Crystal; Functional; Energy of formation [eV/atom]
mullite-type Al₂Fe₂Bi₂O₉; r2SCAN+U; -2.15